Simulation summary

Within PBEsol, the Mn-Fe-Pd-Ni compound MnFe$_{2}$Pd$_{3}$Ni$_{6}$ in Pm, no. 6 ([001] axis strained uniaxially by -1.5%) is found to have a longest Pd bond length in the first coordination shell of 2.654 angstrom and a mean strain normal to the load axis of 0.515 %.
Within PBEsol, Pd$_{3}$Nb$_{2}$Se$_{8}$ (palladium niobium selenide) in Pbam, no. 55 (at a pressure of 3 GPa) is found to have a longest Pd bond length in the first coordination shell of 2.496 angstrom and a volumetric change of -7.934 %.
the Fe-Pd-Ni compound Fe$_{3}$PdNi$_{2}$ in C2/m, no. 12 (biaxially strained by +1% in the (001) plane) was studied in PBEsol, where its longest Pd bond length in the first coordination shell equals 2.612 angstrom and its strain along the (001) plane normal equals -0.864 %.
MnP-type SnPd (biaxially strained by +1% in the (100) plane) was studied in r2SCAN, where its longest Pd bond length in the first coordination shell equals 3.211 angstrom and its strain along the (100) plane normal equals -1.244 %.
Pd$_{2}$Pt$_{2}$GeSi in Cm, no. 8 ([010] axis strained uniaxially by -2.4%) was studied in r2SCAN, where its longest Pd bond length in the first coordination shell equals 3.201 angstrom and its mean strain normal to the load axis equals 1.047 %.
palladium diphosphide in C2/c, no. 15 (biaxially strained by +1% in the (001) plane) was studied in PBEsol, where its longest Pd bond length in the first coordination shell equals 2.341 angstrom and its strain along the (001) plane normal equals -0.962 %.
PtPdGe2 in Pmn21 (at 5 GPa) was studied in PBE, where its longest Pd bond length in the first coordination shell equals 2.980 angstrom and its volumetric change equals -3.355 %.
Within PBE, PdPt$_{2}$Te$_{3}$ (palladium platinum telluride) in Cmc2$_{1}$, no. 36 (biaxially strained by +1% in the (001) plane) is found to have a longest Pd bond length in the first coordination shell of 2.921 angstrom and a strain along the (001) plane normal of -0.905 %.
Within PBEsol, Co3Pd in Imm2 (-2.4% biaxial strain in the (010) plane) is found to have a longest Pd bond length in the first coordination shell of 2.562 angstrom and a strain along the (010) plane normal of 1.498 %.
MnP-type palladium monosilicide in Pnma, no. 62 (biaxially strained by +1.5% in the (001) plane) was studied in PBE, where its longest Pd bond length in the first coordination shell equals 2.938 angstrom and its strain along the (001) plane normal equals -1.460 %.
PdAuSn8 in C222 (-3% biaxial strain in the (100) plane) was studied in r2SCAN, where its longest Pd bond length in the first coordination shell equals 2.806 angstrom and its strain along the (100) plane normal equals 3.227 %.
Within r2SCAN, HfTaPd$_{2}$Si$_{4}$ (hafnium tantalum palladium silicide) in Pm, no. 6 (biaxially strained by -1% in the (100) plane) is found to have a longest Pd bond length in the first coordination shell of 2.807 angstrom and a strain along the (100) plane normal of 0.821 %.
Pt3PdGe4 in Pm (-2% uniaxial strain along [010]) was studied in r2SCAN, where its longest Pd bond length in the first coordination shell equals 2.992 angstrom and its mean strain normal to the load axis equals 0.710 %.
Within PBE, the Co-Pt-Pd-Ni compound Co$_{2}$Pt$_{3}$PdNi$_{2}$ in Pmm2, no. 25 (biaxially strained by -2% in the (100) plane) is found to have a longest Pd bond length in the first coordination shell of 2.740 angstrom and a strain along the (100) plane normal of 2.412 %.
Within PBEsol, PtPdSi$_{2}$ (platinum palladium silicide) in Pmn2$_{1}$, no. 31 is found to have a longest Pd bond length in the first coordination shell of 2.894 angstrom.
Within PBEsol, Ba2Pt5Pd5 in Cmmm is found to have a longest Pd bond length in the first coordination shell of 2.725 angstrom.
Within PBE, Ni$_{3}$PdGeSi$_{3}$ in Pm, no. 6 (at a pressure of 16 GPa) is found to have a longest Pd bond length in the first coordination shell of 2.726 angstrom and a volumetric change of -8.209 %.
PdNi3Ag2Sn2 in Pm (+0.75% biaxial strain in the (010) plane) was studied in PBE, where its longest Pd bond length in the first coordination shell equals 3.181 angstrom and its strain along the (010) plane normal equals -0.786 %.
the Ti-Pd-Au compound Ti$_{2}$PdAu in Pmm2, no. 25 ([001] axis strained uniaxially by +1.5%) was studied in PBEsol, where its longest Pd bond length in the first coordination shell equals 2.912 angstrom and its mean strain normal to the load axis equals -0.431 %.
PdPtNi$_{2}$O$_{4}$ (palladium platinum nickel oxide) in C2/m, no. 12 (biaxially strained by -1.2% in the (100) plane) was studied in LDA, where its longest Pd bond length in the first coordination shell equals 1.972 angstrom and its strain along the (100) plane normal equals 0.702 %.
HfPdSe$_{4}$ (hafnium palladium selenide) in P2/m, no. 10 (biaxially strained by -3% in the (100) plane) was studied in rev-vdW-DF2, where its longest Pd bond length in the first coordination shell equals 2.610 angstrom and its strain along the (100) plane normal equals 4.105 %.
PdBrCl in Cc, no. 9 ([100] axis strained uniaxially by -2%) was studied in rev-vdW-DF2, where its longest Pd bond length in the first coordination shell equals 2.440 angstrom and its mean strain normal to the load axis equals 0.479 %.
Within LDA, PdIrGeSi in Pm, no. 6 (biaxially strained by +2.4% in the (100) plane) is found to have a longest Pd bond length in the first coordination shell of 3.064 angstrom and a strain along the (100) plane normal of -1.566 %.
Within PBE, the Co-Pd-Au-Cu compound CoPd$_{2}$Au$_{2}$Cu in Pm, no. 6 (biaxially strained by +1% in the (001) plane) is found to have a longest Pd bond length in the first coordination shell of 2.900 angstrom and a strain along the (001) plane normal of -0.871 %.